Computed values

Q: What does r2SCAN+rVV10 give for the (210) facet of orthorhombic KLi2BO3 (Pnma)?
A: The surface energy is 0.61 J/m².

Q: What does r2SCAN+rVV10 give for the (110) facet of orthorhombic Ba2Bi3 (Immm)?
A: The work function is 3.78 eV.

Task: estimate the r²SCAN result for cubic Fe2CrAl (Fm-3m).
Answer: density 6.59 g/cm³, energy above competing phases 174 meV/atom, cohesive energy 4.10 eV/atom and states at Fermi level 0.61 per eV per atom

Task: estimate the r2SCAN, from the optical spectrum result for V5SiB2 (I4/mcm) (wavelength: 430, thickness: 10).
Answer: plasma energy of the free electrons 3.04 eV

Q: What does r2SCAN+U+V give for tetragonal Sc7In3N2 (I4/mmm) (element: Sc)?
A: The mean U by linear response in r2SCAN is 4.26 eV and the mean V to the ligands by linear response in r2SCAN is 0.69 eV.

Task: estimate the HSE06 result for monoclinic CrPTe3 (C2/m).
Answer: computed least direct gap 0.59 eV

Q: What does Boltzmann equation in r2SCAN+D4 give for monoclinic Ge2SiP3 (C2/m)?
A: The share of the lattice thermal conductivity that is tunnelling between modes at 300 K by the Boltzmann equation in r2SCAN is 0.00 %, the mean lattice thermal conductivity at 300 K by the Boltzmann equation in r2SCAN is 29.34 W/(m K), the mean width of the phonons, as a share of their frequency, in r2SCAN with dispersion forces at 300 K is 0.3 %, the lattice thermal conductivity in its worst direction at 300 K by the Boltzmann equation in r2SCAN is 2.46 W/(m K) and the ratio of the lattice thermal conductivity in r2SCAN with dispersion forces at 300 K in the best direction to that in the worst is 25.2.

Task: estimate the r²SCAN result for trigonal ScNb2C3 (P-3m1).
Answer: ratio of the second-greatest to the greatest of the three principal plasma energies 0.89, share of sunlight that a flat surface absorbs 52 %, transmittance of daylight through a film 10 nm thick 36 %, plasmonic quality −ε1/ε2 at 633 nm 0.00, reflectance at 633 nm 38 % and contrast of the reflectance between polarisations at 633 nm 7 points

Task: estimate the r2SCAN+rVV10 result for the (20-21) facet of hexagonal antimony(V) chloride (P63/mmc).
Answer: surface energy 0.08 J/m²

Q: What does Boltzmann equation in r2SCAN give for stannite-type Ag2FeSnS4 (remark: without scattering by spins)?
A: The ratio of the best direction's lattice thermal conductivity to the worst's at 300 K by the Boltzmann equation in r2SCAN is 1.69, the lattice thermal conductivity in its worst direction at 300 K by the Boltzmann equation in r2SCAN is 0.94 W/(m K) and the mean lattice thermal conductivity at 300 K by the Boltzmann equation in r2SCAN is 1.37 W/(m K).

Task: estimate the r2SCAN, with independent particles result for δ′-LiAl3 (Pm-3m).
Answer: film's extinction coefficient k at 193 nm 2.09, film's refractive index n at 193 nm 0.22 and thickness for an optical density of 3 at 193 nm 58 nm

Q: What does r²SCAN give for orthorhombic GaPSe2S2 (P222)?
A: The volume is 29.4 Å³ per atom.

Task: estimate the r2SCAN+rVV10 result for the (10-12) facet of trigonal BaMg5As4 (P-3m1).
Answer: surface energy 0.61 J/m²

Q: What does r2SCAN+rVV10 give for Cu2AlBSe4 (I-4)?
A: The lattice thermal conductivity in its best direction at 300 K by the Boltzmann equation in r2SCAN is 5.80 W/(m K).

Task: estimate the r²SCAN result for monoclinic Pd6CuTe (C2/m).
Answer: volume 15.4 Å³ per atom

Task: estimate the r²SCAN result for the (110) facet of cation-ordered orthorhombic zinc titanium nitride.
Answer: ionization potential 4.89 eV